{"formula": "tetragonal AuSb₄U₂", "sg": "P4̄m2", "xc": "r²SCAN+rVV10", "magnetic moment [Bohr magnetons per atom]": 0.00}
{"formula": "Er2Fe2Si2C", "sg": "C2/m", "xc": "r2SCAN", "remark": "With all its spins parallel, the crystal lies 28 meV per spin above this order in r2SCAN, which is far less than in the model. So its spins don't follow the model, and none of these values can be relied on", "average spin moment ms per Fe site including the moments it induces [μB]": 1.26}
{"formula": "monoclinic C₃Zr₄", "sg": "C2/m", "xc": "r2SCAN", "real part of the dielectric function at 633 nm": 5.7, "ε″(633 nm)": 14}
{"formula": "monoclinic B₄Ir₃Rh₃Sc₂", "sg": "P2/m", "xc": "r2SCAN", "electric field gradient Vzz at Sc [×10²¹ V/m²]": -0.43, "Sc-site field-gradient asymmetry parameter": 0.24, "abs(CQ) for Sc [MHz]": 2.27, "highest zero-field quadrupole resonance frequency of the Sc nuclei [MHz]": 0.484}